Calculated properties

PBEsol run on Mg 4-mer on clean Si(100) reconstructed p(2×2) with buckled dimers, unreacted with the surface (remark: the same calculation in r2SCAN+rVV10 missed its lab check; may include a change of the surface itself; an atom lies within the surface) finished: flat-lying to heaped or upright conversion energy = 1.54 eV
rev-vdW-DF2 run on 2-atom Mn cluster on the β-Si₃N₄(101̄0) surface terminated by 4.5 NH₂ and 4.5 NH per nm², unreacted with the surface (remark: the same calculation in r2SCAN+rVV10 missed its lab check; may include a change of the surface itself) finished: flat-lying to heaped or upright conversion energy = 0.33 eV
HSE06+D3(BJ)//r2SCAN+rVV10 run on adsorbed Zn6 cluster on the basal plane of monolayer 1T-HfS₂, unreacted with the surface (remark: the same calculation in r2SCAN+rVV10 missed its lab check; a larger cell may hold a lower, longer shape; the program warned about an electronic state) finished: flat-lying to heaped or upright conversion energy = 0.43 eV
rev-vdW-DF2 run on monolayer MoTe₂ with an adsorbed Sb_4 cluster, unreacted with the surface (remark: the same calculation in r2SCAN+rVV10 missed its lab check) finished: flat-lying to heaped or upright conversion energy = -1.61 eV
rev-vdW-DF2 run on cluster of 4 aluminum atoms on a silanized, (101)-oriented α-cristobalite SiO₂ substrate with 2.4 trimethylsilyloxy and 2.4 OH groups per square nanometre, unreacted with the surface (remark: the same calculation in r2SCAN+rVV10 missed its lab check; may include a change of the surface itself; an atom lies within the surface; rests on an intact structure that is metastable against reacting with the surface; the flat form isn't level) finished: flat-lying to heaped or upright conversion energy = -0.54 eV